formula & symmetry & case & method & remark & result \\
\hline
LaPtAs & P-6m2 & (11-20) surface, 10.8 Å film & PBEsol & - & near-Fermi-level density of states (DOS, window half-width ≈ 0.2 eV) 0.426 states/eV per atom \\
Al$_{8}$Mo$_{3}$ & C2/m, #12 & - & rSCAN & - & near-Fermi-level density of states (DOS, window half-width ≈ 0.4 eV) 0.165 states/eV per atom \\
D03 Fe3Ga & Fm-3m & Cu substituting for Fe (next to 8 Fe), 1 in 24 & r2SCAN & - & near-Fermi-level density of states (DOS, window half-width ≈ 0.4 eV) 0.736 states/eV per atom; spin polarization near the Fermi level -55.11 %; largest atomic spin magnetic moment 2.738 Bohr magnetons \\
HfNi$_{2}$Si$_{2}$Ti & R3m, #160 & (11$\bar{2}$0)-oriented surface, 6.0 Å thick film & HSE06 & doubtful: the run may have ended in a false, metastable or unconverged electronic or spin state & calculated band gap E$_{g}$ 0.00 eV \\
AlAs$_{4}$S$_{16}$Sc$_{3}$ & I$\bar{4}$, #82 & - & r2SCAN+D3(BJ)-ATM & - & average electron effective mass 0.81 mₑ \\
Er$_{2}$Mg & I4/mmm, #139 & (001)-oriented surface, 6.6 Å thick film & PBEsol+SOC & - & surface formation energy 0.84 J/m² \\
C$_{4}$Cr$_{2}$NbTa & R$\bar{3}$m, #166 & (11$\bar{2}$0)-oriented surface, 6.1 Å thick film & SevenNet-0 (machine-learned potential) & - & surface formation energy 2.19 J/m² \\
Hf$_{5}$Te$_{4}$ & I4/m, #87 & P$_{\mathrm{Te}}$, 1 out of 12 & r2SCAN & - & ΔE$_{sub}$ -0.53 eV \\
Cd$_{7}$Se$_{6}$Te & R3m, #160 & Ag$_{\mathrm{Cd}}$ (site 5 of 7), 1 out of 21 & PET-OMat-S (machine-learned potential) & - & ΔE$_{sub}$ 1.39 eV \\
Cd$_{3}$MgS$_{2}$Te$_{2}$ & Cm, #8 & (010)-oriented surface, 10.9 Å thick film & PBEsol & - & conduction band minimum below the vacuum level 3.96 eV \\
In$_{3}$S$_{2}$Se$_{2}$ & C2/m, #12 & (010)-oriented surface, 9.6 Å thick film & TASK & - & near-Fermi-level density of states (DOS, window half-width ≈ 0.2 eV) 0.101 states/eV per atom \\
Au$_{2}$Nb$_{2}$V & I4/mmm, #139 & - & mBEEF & - & near-Fermi-level density of states (DOS, window half-width ≈ 0.2 eV) 0.716 states/eV per atom \\